Formula & System & Theory & Remark & Bader charge of Mo (ground state) [e] & Bader charge of Mo (with the core hole, counting its charge) [e] \\
\hline
Mo(110) surface with a 1/2 ML (2×1) oxygen overlayer in threefold sites & surface Mo atom (bonded to O and 10 Mo, and to C of the adsorbate; 1.0 Å below the adsorbate-free surface's top heavy atom) beside reacted AlEt3 (split into C4H10Al (on O) and C2H5 (on Mo)), 0.89 nm⁻² coverage & r2SCAN on r2SCAN+rVV10 geometries & other products may be lower & 0.60 & 0.14 \\